Simulation summary

[phonons alone in r2SCAN, at 300 K] rhombohedral Mg3B5C in R32, rhombohedral: r2SCAN electron mean free path at 300 K, including any spin-orbit correction = 54.1 nm, electron-phonon resistivity ρe-ph at T = 300 K = 3.82 micro-ohm cm
[the Boltzmann equation for a metal (on r2SCAN's electron-phonon coupling, with PBEsol's spin-orbit correction)] tetragonal In4As3Te in I-42m, tetragonal: r2SCAN electron mean free path at 300 K, including any spin-orbit correction = 7.4 nm, r2SCAN electron-phonon resistivity at 300 K, SOC-corrected where applicable = 41.94 micro-ohm cm, ρ(300 K) for 8 nm × 8 nm wire (r2SCAN, SOC-corrected where applicable) = 72.2 micro-ohm cm, electron momentum relaxation time at 300 K (Drude model) = 9.5 fs, maximum-to-minimum directional resistivity ratio from r2SCAN with any spin-orbit coupling correction = 1.27, ρph(300 K) along the best-conducting direction (r2SCAN, SOC-corrected where applicable) = 38.99 micro-ohm cm
[the Boltzmann equation for a metal (on r2SCAN's electron-phonon coupling, with PBEsol's spin-orbit correction)] orthorhombic Ti3SnO in Cmcm, orthorhombic: r2SCAN electron mean free path at 300 K, including any spin-orbit correction = 2.1 nm, electron-phonon resistivity ρe-ph at T = 300 K = 83.85 micro-ohm cm, ρ(300 K) for 8 nm × 8 nm wire (r2SCAN, SOC-corrected where applicable) = 70.0 micro-ohm cm, Drude momentum relaxation time of electrons at 300 K in r2SCAN, with any spin-orbit coupling correction included = 5.6 fs, maximum-to-minimum directional resistivity ratio from r2SCAN with any spin-orbit coupling correction = 2.11, ρph(300 K) along the best-conducting direction (r2SCAN, SOC-corrected where applicable) = 60.71 micro-ohm cm
[phonons alone in r2SCAN, at 300 K] orthorhombic CoNi2Ga2Ge in Cmmm, orthorhombic: r2SCAN electron mean free path at 300 K, including any spin-orbit correction = 16.5 nm, r2SCAN electron-phonon resistivity at 300 K, SOC-corrected where applicable = 8.94 micro-ohm cm
[phonons alone in r2SCAN, at 300 K] Y2N in R-3m: r2SCAN electron mean free path at 300 K, including any spin-orbit correction = 3.8 nm, r2SCAN electron-phonon resistivity at 300 K, SOC-corrected where applicable = 45.53 micro-ohm cm
[phonons alone in r2SCAN, at 300 K] Mo in Im-3m: r2SCAN electron mean free path at 300 K, including any spin-orbit correction = 13.1 nm, r2SCAN electron-phonon resistivity at 300 K, SOC-corrected where applicable = 5.47 micro-ohm cm
[phonons alone in r2SCAN, at 300 K] monoclinic TiGeSi in C2/c, monoclinic: r2SCAN electron mean free path at 300 K, including any spin-orbit correction = 10.9 nm, r2SCAN electron-phonon resistivity at 300 K, SOC-corrected where applicable = 13.20 micro-ohm cm
[phonons alone in r2SCAN, at 300 K] tetragonal Y4Al2O in I4/mmm, tetragonal: r2SCAN electron mean free path at 300 K, including any spin-orbit correction = 6.5 nm, electron-phonon resistivity ρe-ph at T = 300 K = 112.04 micro-ohm cm
[phonons alone in r2SCAN, at 300 K] tetragonal Ni2AlSi3 in I-42d, tetragonal: r2SCAN electron mean free path at 300 K, including any spin-orbit correction = 27.7 nm, electron-phonon resistivity ρe-ph at T = 300 K = 5.52 micro-ohm cm
[phonons alone in r2SCAN, at 300 K] orthorhombic Zr4BN in Imma, orthorhombic: r2SCAN electron mean free path at 300 K, including any spin-orbit correction = 9.1 nm, electron-phonon resistivity ρe-ph at T = 300 K = 32.41 micro-ohm cm
[the Boltzmann equation for a metal (on r2SCAN's electron-phonon coupling, with PBEsol's spin-orbit correction)] rhombohedral ZrTaC2 in R-3m, rhombohedral: r2SCAN electron mean free path at 300 K, including any spin-orbit correction = 6.1 nm, electron-phonon resistivity ρe-ph at T = 300 K = 17.75 micro-ohm cm, ρ(300 K) for 8 nm × 8 nm wire (r2SCAN, SOC-corrected where applicable) = 30.8 micro-ohm cm, Drude momentum relaxation time of electrons at 300 K in r2SCAN, with any spin-orbit coupling correction included = 7.2 fs, maximum-to-minimum directional resistivity ratio from r2SCAN with any spin-orbit coupling correction = 1.15, ρph(300 K) along the best-conducting direction (r2SCAN, SOC-corrected where applicable) = 16.19 micro-ohm cm
[phonons alone in r2SCAN, at 300 K] orthorhombic Zr2ZnIn3 in Cmmm, orthorhombic: r2SCAN electron mean free path at 300 K, including any spin-orbit correction = 9.1 nm, r2SCAN electron-phonon resistivity at 300 K, SOC-corrected where applicable = 18.93 micro-ohm cm
[phonons alone in r2SCAN, at 300 K] TiMo2C3 in P-6m2: r2SCAN electron mean free path at 300 K, including any spin-orbit correction = 13.8 nm, electron-phonon resistivity ρe-ph at T = 300 K = 26.82 micro-ohm cm
[phonons alone in r2SCAN, at 300 K] rhombohedral As3Se2 in R-3m, rhombohedral (remark: relaxed again to a c axis 7% longer than its try's): r2SCAN electron mean free path at 300 K, including any spin-orbit correction = 4.3 nm, electron-phonon resistivity ρe-ph at T = 300 K = 68.18 micro-ohm cm
[phonons alone in r2SCAN, at 300 K] CaMg2 in Fd-3m: r2SCAN electron mean free path at 300 K, including any spin-orbit correction = 16.0 nm, r2SCAN electron-phonon resistivity at 300 K, SOC-corrected where applicable = 9.31 micro-ohm cm
[phonons alone in r2SCAN, at 300 K] Y3C2 in P-3m1: r2SCAN electron mean free path at 300 K, including any spin-orbit correction = 9.7 nm, r2SCAN electron-phonon resistivity at 300 K, SOC-corrected where applicable = 42.11 micro-ohm cm
[phonons alone in r2SCAN, at 300 K] Sc2MgB6 in R-3m: r2SCAN electron mean free path at 300 K, including any spin-orbit correction = 9.4 nm, electron-phonon resistivity ρe-ph at T = 300 K = 20.69 micro-ohm cm
[phonons alone in r2SCAN, at 300 K] tetragonal ScTi4C4O in P4/nmm, tetragonal: r2SCAN electron mean free path at 300 K, including any spin-orbit correction = 6.7 nm, electron-phonon resistivity ρe-ph at T = 300 K = 34.88 micro-ohm cm
[the Boltzmann equation for a metal (on r2SCAN's electron-phonon coupling, with PBEsol's spin-orbit correction)] orthorhombic Ir2SnSb in Pmc2_1, orthorhombic: r2SCAN electron mean free path at 300 K, including any spin-orbit correction = 13.1 nm, electron-phonon resistivity ρe-ph at T = 300 K = 20.69 micro-ohm cm, ρ(300 K) for 8 nm × 8 nm wire (r2SCAN, SOC-corrected where applicable) = 23.2 micro-ohm cm, Drude momentum relaxation time of electrons at 300 K in r2SCAN, with any spin-orbit coupling correction included = 18.9 fs, maximum-to-minimum directional resistivity ratio from r2SCAN with any spin-orbit coupling correction = 3.85, ρph(300 K) along the best-conducting direction (r2SCAN, SOC-corrected where applicable) = 11.18 micro-ohm cm
[phonons alone in r2SCAN, at 300 K] tetragonal CaPd4As2 in P4_2/mnm, tetragonal: r2SCAN electron mean free path at 300 K, including any spin-orbit correction = 4.4 nm, r2SCAN electron-phonon resistivity at 300 K, SOC-corrected where applicable = 44.19 micro-ohm cm
[phonons alone in r2SCAN, at 300 K] monoclinic ScZr2C3 in C2/m, monoclinic: r2SCAN electron mean free path at 300 K, including any spin-orbit correction = 4.4 nm, electron-phonon resistivity ρe-ph at T = 300 K = 81.94 micro-ohm cm
[the Boltzmann equation for a metal (on r2SCAN's electron-phonon coupling, with PBEsol's spin-orbit correction)] rhombohedral Sc2BiS in R-3m, rhombohedral: r2SCAN electron mean free path at 300 K, including any spin-orbit correction = 3.4 nm, r2SCAN electron-phonon resistivity at 300 K, SOC-corrected where applicable = 59.10 micro-ohm cm, ρ(300 K) for 8 nm × 8 nm wire (r2SCAN, SOC-corrected where applicable) = 62.2 micro-ohm cm, Drude momentum relaxation time of electrons at 300 K in r2SCAN, with any spin-orbit coupling correction included = 7.3 fs, resistivity anisotropy ρ_max/ρ_min = 2.82, minimum eigenvalue of the electron-phonon resistivity tensor ρe-ph at 300 K = 46.40 micro-ohm cm
[phonons alone in r2SCAN, at 300 K] In2AsSe in P4/mmm: r2SCAN electron mean free path at 300 K, including any spin-orbit correction = 12.1 nm, electron-phonon resistivity ρe-ph at T = 300 K = 14.25 micro-ohm cm
[phonons alone in r2SCAN, at 300 K] monoclinic Cu4AlSi in C2/m, monoclinic: r2SCAN electron mean free path at 300 K, including any spin-orbit correction = 13.2 nm, r2SCAN electron-phonon resistivity at 300 K, SOC-corrected where applicable = 7.81 micro-ohm cm
[phonons alone in r2SCAN, at 300 K] ScTi2N3 in Immm: r2SCAN electron mean free path at 300 K, including any spin-orbit correction = 4.9 nm, electron-phonon resistivity ρe-ph at T = 300 K = 19.13 micro-ohm cm
[the Boltzmann equation for a metal (on r2SCAN's electron-phonon coupling, with PBEsol's spin-orbit correction)] Ca2Lu3N4 in P-3m1: r2SCAN electron mean free path at 300 K, including any spin-orbit correction = 78.8 nm, r2SCAN electron-phonon resistivity at 300 K, SOC-corrected where applicable = 9.12 micro-ohm cm, ρ(300 K) for 8 nm × 8 nm wire (r2SCAN, SOC-corrected where applicable) = 36.4 micro-ohm cm, Drude momentum relaxation time of electrons at 300 K in r2SCAN, with any spin-orbit coupling correction included = 136.3 fs, maximum-to-minimum directional resistivity ratio from r2SCAN with any spin-orbit coupling correction = 190.45, ρph(300 K) along the best-conducting direction (r2SCAN, SOC-corrected where applicable) = 6.10 micro-ohm cm
[phonons alone in r2SCAN, at 300 K] LaNi5Ge2 in Immm: r2SCAN electron mean free path at 300 K, including any spin-orbit correction = 5.1 nm, electron-phonon resistivity ρe-ph at T = 300 K = 41.47 micro-ohm cm
[the Boltzmann equation for a metal (on r2SCAN's electron-phonon coupling, with PBEsol's spin-orbit correction)] orthorhombic Hf2ZrN in Cmmm, orthorhombic: r2SCAN electron mean free path at 300 K, including any spin-orbit correction = 7.8 nm, r2SCAN electron-phonon resistivity at 300 K, SOC-corrected where applicable = 25.89 micro-ohm cm, ρ(300 K) for 8 nm × 8 nm wire (r2SCAN, SOC-corrected where applicable) = 38.1 micro-ohm cm, Drude momentum relaxation time of electrons at 300 K in r2SCAN, with any spin-orbit coupling correction included = 14.1 fs, resistivity anisotropy ρ_max/ρ_min = 1.66, minimum eigenvalue of the electron-phonon resistivity tensor ρe-ph at 300 K = 21.91 micro-ohm cm
[phonons alone in r2SCAN, at 300 K] Cu7Al in Fm-3m: r2SCAN electron mean free path at 300 K, including any spin-orbit correction = 24.3 nm, electron-phonon resistivity ρe-ph at T = 300 K = 3.53 micro-ohm cm
[phonons alone in r2SCAN, at 300 K] Mg3GaN in Pm-3m: r2SCAN electron mean free path at 300 K, including any spin-orbit correction = 12.7 nm, electron-phonon resistivity ρe-ph at T = 300 K = 13.39 micro-ohm cm
[the Boltzmann equation for a metal (on r2SCAN's electron-phonon coupling, with PBEsol's spin-orbit correction)] MgHfH4 in P63mc: r2SCAN electron mean free path at 300 K, including any spin-orbit correction = 10.0 nm, r2SCAN electron-phonon resistivity at 300 K, SOC-corrected where applicable = 20.75 micro-ohm cm, ρ(300 K) for 8 nm × 8 nm wire (r2SCAN, SOC-corrected where applicable) = 24.9 micro-ohm cm, Drude momentum relaxation time of electrons at 300 K in r2SCAN, with any spin-orbit coupling correction included = 12.0 fs, resistivity anisotropy ρ_max/ρ_min = 21.26, minimum eigenvalue of the electron-phonon resistivity tensor ρe-ph at 300 K = 14.16 micro-ohm cm
[phonons alone in r2SCAN, at 300 K] hexagonal Co2Al5 in P6_3/mmc, hexagonal: r2SCAN electron mean free path at 300 K, including any spin-orbit correction = 24.3 nm, electron-phonon resistivity ρe-ph at T = 300 K = 20.03 micro-ohm cm